Calculated properties

Q: What does HSE06 give for Fr3OI(10-10) surface (space group P6_3/mmc) (d_slab = 14.1 Å) (remark: doubtful: it includes the strain energy of another functional's geometry)?
A: The surface energy is 0.06 J/m².

Task: estimate the MS-PBEl result for Ti3B4(100) surface (space group Immm) (d_slab = 7.6 Å) (remark: doubtful: it includes the strain energy of another functional's geometry).
Answer: surface energy 3.55 J/m²

Task: estimate the optB88-vdW result for the (010) surface of GeS2 (space group Fdd2) (20.7 Å film) (remark: doubtful: it includes the strain energy of another functional's geometry).
Answer: surface energy 0.35 J/m²

Task: estimate the PBEsol result for YScN2(010) surface (space group C2/m) (d_slab = 9.9 Å).
Answer: surface energy 2.31 J/m²

Task: estimate the MS0 result for the (10-10) surface of Nb2IrAl3 (space group P63/mmc) (13.4 Å film) (remark: doubtful: it includes the strain energy of another functional's geometry).
Answer: surface energy 1.93 J/m²

Q: What does PET-OMAD-S (machine-learned potential) give for the (001) surface of Ru5AuGa6 (space group Immm) (12.7 Å film)?
A: The surface energy is 1.77 J/m².

Task: estimate the LDA result for Ti2TaNb8(110) surface (space group C2/m) (d_slab = 8.6 Å) (remark: doubtful: it includes the strain energy of another functional's geometry).
Answer: surface energy 2.73 J/m²

Q: What does PBEsol give for CaLaAuZn(110) surface (space group F-43m) (d_slab = 5.2 Å)?
A: The surface energy is 0.82 J/m².

Task: estimate the PBEsol result for HfTiSe4(110) surface (space group Imma) (d_slab = 7.7 Å).
Answer: surface energy 0.50 J/m²

Q: What does PBEsol give for PdAu6In2(010) surface (space group C2/m) (d_slab = 8.2 Å)?
A: The surface energy is 1.15 J/m².

Q: What does r²SCAN give for the (11-20) surface of CaNiO3 (space group R-3c) (10.6 Å film)?
A: The surface energy is 1.14 J/m².

Task: estimate the PBEsol result for the (10-10) surface of LiTbSe2 (space group R-3m) (4.7 Å film).
Answer: surface energy 0.69 J/m²

Q: What does Tersoff (force field) give for zinc blende BeO(110) surface (d_slab = 13.4 Å)?
A: The surface energy is 0.88 J/m².

Q: What does HISS give for the (10-10) surface of Sc3RuAl3Sn2 (space group P-62m) (6.0 Å film) (remark: doubtful: it includes the strain energy of another functional's geometry)?
A: The surface energy is 1.29 J/m².

Q: What does BEEF-vdW give for Nb2VSi2(101) surface (space group P4/mbm) (d_slab = 12.4 Å) (remark: doubtful: it includes the strain energy of another functional's geometry)?
A: The surface energy is 2.59 J/m².

Task: estimate the HSE12s+SOC result for Ta3Ru2Al(110) surface (space group P4/mmm) (d_slab = 4.2 Å) (remark: doubtful: it includes the strain energy of another functional's geometry).
Answer: surface energy 2.48 J/m²

Q: What does TM give for the (001) surface of PdCu2 (space group I4/mmm) (8.9 Å film) (remark: doubtful: it includes the strain energy of another functional's geometry)?
A: The surface energy is 2.21 J/m².

Task: estimate the PET-OMat-S (machine-learned potential) result for Ti4TaAl5(110) surface (space group P2/m) (d_slab = 10.3 Å).
Answer: surface energy 1.97 J/m²

Task: estimate the PBEsol result for Ag2Cu(001) surface (space group P4/nmm) (d_slab = 11.1 Å).
Answer: surface energy 1.13 J/m²

Task: estimate the r²SCAN result for PdCu3(100) surface (space group I4/mmm) (d_slab = 3.7 Å).
Answer: surface energy 1.75 J/m²

Task: estimate the SevenNet-0 (machine-learned potential) result for In2GaAl2As5(100) surface (space group C2) (d_slab = 13.9 Å).
Answer: surface energy 0.66 J/m²

Q: What does r²SCAN give for the (001) surface of Rb2TlBr3 (space group Immm) (21.5 Å film)?
A: The surface energy is 0.22 J/m².

Q: What does optB88-vdW give for Pd2Au2Ag3(110) surface (space group C2/m) (d_slab = 11.0 Å) (remark: doubtful: it includes the strain energy of another functional's geometry)?
A: The surface energy is 1.46 J/m².

Task: estimate the vdW-DF result for Ti2W2CN(100) surface (space group I-4m2) (d_slab = 8.4 Å) (remark: doubtful: it includes the strain energy of another functional's geometry).
Answer: surface energy 2.03 J/m²

Task: estimate the PET-OMAD-S (machine-learned potential) result for Mg3Y3Pt2Al(10-10) surface (space group P-62m) (d_slab = 19.3 Å).
Answer: surface energy 1.13 J/m²

Q: What does PBEsol give for AgGaO2(010) surface (space group Pna2_1) (d_slab = 14.2 Å)?
A: The surface energy is 1.05 J/m².

Task: estimate the mBEEF result for Sr2In2O5(100) surface (space group C2/m) (d_slab = 9.6 Å) (remark: doubtful: it includes the strain energy of another functional's geometry).
Answer: surface energy 0.54 J/m²

Task: estimate the MS0 result for the (100) surface of TaVSi (space group P4/nmm) (15.8 Å film) (remark: doubtful: it includes the strain energy of another functional's geometry).
Answer: surface energy 2.94 J/m²

Task: estimate the PBEsol result for Sr2Ca2Mg(110) surface (space group I4/mmm) (d_slab = 14.7 Å).
Answer: surface energy 0.48 J/m²

Task: estimate the r²SCAN result for BaCaAu2(110) surface (space group Fm-3m) (d_slab = 10.7 Å).
Answer: surface energy 0.40 J/m²

Task: estimate the PBEsol result for the (101) surface of Rh4CoAl5 (space group P4/mmm) (11.6 Å film).
Answer: surface energy 2.89 J/m²

Task: estimate the HSE03 result for TiMoAl2(010) surface (space group Imm2) (d_slab = 12.6 Å) (remark: doubtful: it includes the strain energy of another functional's geometry).
Answer: surface energy 1.97 J/m²